Calculated properties

1. TbTe (Fm-3m): r²SCAN+rVV10 bulk elastic modulus 72 GPa